| compound | symmetry | functional | result |
|---|---|---|---|
| monoclinic Au2LaO4 | C2/c | r²SCAN | minimum Au–O interatomic distance 2.01 angstrom; minimum La–O interatomic distance 2.52 angstrom |
| triclinic Ti5Cu2S10 | P-1 | r²SCAN | G-modulus 37.8 GPa; Young's modulus 96.8 GPa; ν 0.28; density ρ 3.86 g/cc; hydrostatic bulk modulus 71.7 GPa; universal anisotropy index A^U 2.0 |